First-principles data

| Formula | Case | Method | Remark | Result |
|---|---|---|---|---|
| isolated K⁰–Ag⁰ atom pair | lowest electronic state found, relative to the separate atoms | scalar-relativistic PBE0 | not checked against measurements | two-body interaction energy at 2 Å separation 1.543 eV; two-body interaction energy at 2.2 Å separation 0.062 eV; two-body interaction energy at 2.4 Å separation -0.734 eV |
| isolated Sc⁰–Xe⁰ atom pair | lowest electronic state found, relative to the separate atoms | scalar-relativistic PBE0 | not checked against measurements | two-body interaction energy at 2 Å separation 6.101 eV; two-body interaction energy at 2.2 Å separation 3.106 eV; two-body interaction energy at 2.4 Å separation 1.623 eV; two-body interaction energy at 2.6 Å separation 0.895 eV; two-body interaction energy at 2.8 Å separation 0.531 eV; two-body interaction energy at 3 Å separation 0.333 eV |